Calculated properties

| Formula | Symmetry | System | Theory | Remark | Result |
|---|---|---|---|---|---|
| zinc oxide (ZnO) | - | Cu at the Zn position (Cu_Zn), charge 0, spin 1/2, about Cs symmetry, nucleus: Cu with 4 O at 1.89 to 2.01 Å, part of the defect and with the most spin | HSE | transition-metal guests' couplings missed their lab check; much of the isotropic part may be the PAW potential's error; its structure isn't quite that of the measured centre; the orbital term is left out, and may be large | isotropic ⁶³Cu hyperfine coupling a -221 MHz |
| α-alumina | - | Cu at the Al position (Cu_Al), charge +1, spin 1/2, about C1 symmetry, nucleus: Cu with 6 O at 1.86 to 1.99 Å, part of the defect and with the most spin | DD-PBE0 on HSE06 geometries | transition-metal guests' couplings missed their lab check; much of the isotropic part may be the PAW potential's error; the orbital term is left out, and may be large | isotropic ⁶³Cu hyperfine coupling a -344 MHz |
| α-quartz silica | - | N-Cu pair (N_O–Cu_i), charge -1, spin 1/2, about C1 symmetry, nucleus: Cu with 1 N at 1.90 Å, 1 Si at 2.31 Å and 1 O at 2.36 Å, part of the defect and with the most spin | HSE | transition-metal guests' couplings missed their lab check; this charge is never the stable one | isotropic ⁶³Cu hyperfine coupling a 2415 MHz; axial ⁶³Cu hyperfine coupling b (A∥ = a + 2b) 46.5 MHz |
| monoclinic zirconia | - | Cu at the Zr position (Cu_Zr), charge +2, spin 3/2, about C1 symmetry, nucleus: Cu with 4 O at 1.80 to 1.84 Å, part of the defect, 1.84 Å from the atom with the most spin | DD-PBE0 on HSE06 geometries | transition-metal guests' couplings missed their lab check; a lower, rearranged state exists; the ground state is unsure | isotropic ⁶³Cu hyperfine coupling a -32.0 MHz; axial ⁶³Cu hyperfine coupling b (A∥ = a + 2b) 6.10 MHz |
| 4H-silicon carbide | - | Cu at the Si position (Cu_Si), 4H polytype, charge -1, spin 1, on the hexagonal site of Si, about C3v symmetry, nucleus: Cu with 4 C at 2.00 to 2.03 Å, part of the defect and with the most spin | r2SCAN on HSE06 geometries | transition-metal guests' couplings missed their lab check; not fully relaxed; much of the isotropic part may be the PAW potential's error; the orbital term is left out, and may be large | isotropic ⁶³Cu hyperfine coupling a -122 MHz |
| ordered Hf0.5Zr0.5O2 | Pc, #7 | Cu at the Hf position (Cu_Hf), polar orthorhombic phase, Hf and Zr in alternate (001) planes, charge 0, spin 3/2, about C1 symmetry, nucleus: Cu with 6 O at 1.96 to 2.17 Å, part of the defect and with the most spin | r2SCAN on HSE06 geometries | transition-metal guests' couplings missed their lab check; a lower, rearranged state exists; much of the isotropic part may be the PAW potential's error; the orbital term is left out, and may be large | isotropic ⁶³Cu hyperfine coupling a -178 MHz |
| bixbyite In2O3 | Ia-3 | Cu on In's site, charge 0, spin 1, on the In site with 6 O at a mean 2.18 Å, about S6 symmetry, nucleus: Cu with 6 O at 2.05 to 2.06 Å, part of the defect and with the most spin | DD-PBE0 on HSE06 geometries | transition-metal guests' couplings missed their lab check; much of the isotropic part may be the PAW potential's error; the orbital term is left out, and may be large | isotropic ⁶³Cu hyperfine coupling a -294 MHz |
| diamond (carbon) | - | substitutional Cu dopant (Cu_C), charge -2, spin 1/2, about Cs symmetry, nucleus: Cu with 6 C at 1.78 to 2.49 Å, part of the defect and with the most spin | r2SCAN on HSE06 geometries | transition-metal guests' couplings missed their lab check; much of the isotropic part may be the PAW potential's error; the orbital term is left out, and may be large | isotropic ⁶³Cu hyperfine coupling a -87.0 MHz |
| anatase TiO2 | I41/amd | Cu on Ti's site, charge 0, spin 3/2, about C2v symmetry, nucleus: Cu with 6 O at 1.96 to 2.02 Å, part of the defect and with the most spin | DD-PBE0 on HSE06 geometries | transition-metal guests' couplings missed their lab check; a lower, rearranged state exists; much of the isotropic part may be the PAW potential's error; the orbital term is left out, and may be large | isotropic ⁶³Cu hyperfine coupling a -178 MHz |
| sinoite (disilicon dinitride oxide) | - | Cu at the Si position (Cu_Si), charge 0, spin 3/2, about C1 symmetry, nucleus: Cu with 1 O at 1.81 Å and 3 N at 1.87 to 1.89 Å, part of the defect and with the most spin | PBEsol on HSE06 geometries | transition-metal guests' couplings missed their lab check; much of the isotropic part may be the PAW potential's error; the orbital term is left out, and may be large | isotropic ⁶³Cu hyperfine coupling a -113 MHz |